Calculated properties

According to MACE-MPA-0+D3(BJ) (machine-learned potential), Se8S (P1) (remark: doubtful: it relaxed to a cell whose proportions differ from the given one's by over 8%) has a bulk elastic modulus of 20 GPa.
At the MACE-MPA-0 (machine-learned potential) level, In3P2As (Cm) shows a bulk elastic modulus of 63 GPa.
At the SevenNet-0+D3(BJ) (machine-learned potential) level, Sb4Se3S3 (Pmn21) shows a bulk elastic modulus of 25 GPa.
According to MACE-MPA-0 (machine-learned potential), ScIn3O6 (Pc) has a bulk elastic modulus of 161 GPa.
At the SevenNet-0 (machine-learned potential) level, Ru2CoAl3 (Cmmm) shows a bulk elastic modulus of 171 GPa.
At the r2SCAN meta-GGA level, Cs2LiGaH4F2 (C2/m) shows a bulk elastic modulus of 23 GPa.
At the r2SCAN meta-GGA level, delta-hafnium(III) nitride shows a bulk elastic modulus of 292 GPa. In experiments on HfN (Fm-3m), the bulk modulus is 260 GPa.
According to PBE+D3(BJ), In6Se3TeS2 (Cm) has a bulk elastic modulus of 26 GPa.
According to r2SCAN meta-GGA, ZrWC2 (P-6m2) has a bulk elastic modulus of 302 GPa.
At the DFT (PBEsol) level, Be2CdZnSe4 (Cm) shows a bulk elastic modulus of 67 GPa.
According to DFT (PBEsol), GaAl3Sb4 (Pm) has a bulk elastic modulus of 53 GPa.
According to r2SCAN meta-GGA, Ba (Im-3m) has a bulk elastic modulus of 9 GPa. Experimentally, it has a bulk modulus of 9.61 GPa (298 K).
At the PET-OMAD-S (machine-learned potential) level, Al3GaSbAs3 (R3m) shows a bulk elastic modulus of 61 GPa.
At the DFT (PBEsol) level, ThSc (P4/mmm) shows a bulk elastic modulus of 58 GPa.
According to DFT-LDA, MgCdZn2O4 (P3m1) has a bulk elastic modulus of 134 GPa.
At the DFT (PBE) level, YLuV2O8 (I-4m2) shows a bulk elastic modulus of 132 GPa.
At the PET-OMAD-S (machine-learned potential) level, Hf2TaC3 (C2/m) shows a bulk elastic modulus of 257 GPa.
According to SevenNet-0 (machine-learned potential), ZnCdGeSiO6 (R3) has a bulk elastic modulus of 118 GPa.
According to MACE-MPA-0 (machine-learned potential), HfTiNbN3 (Imm2) has a bulk elastic modulus of 263 GPa.
According to PET-MAD-S 1.6 (machine-learned potential), Rb4PdPtCl8 (I4/mmm) has a bulk elastic modulus of 13 GPa.
According to DFT (PBEsol), Ti2CoAuGe2 (Pmn21) has a bulk elastic modulus of 168 GPa.
At the PET-OMat-S (machine-learned potential) level, Co4SiGe3 (Im-3m) shows a bulk elastic modulus of 159 GPa.
According to MACE-MPA-0 (machine-learned potential), SnGeTi2O8 (Pmmm) has a bulk elastic modulus of 194 GPa.
According to PET-OMat-S+D3(BJ) (machine-learned potential), In4Sb4SeSTe10 (P1) has a bulk elastic modulus of 34 GPa.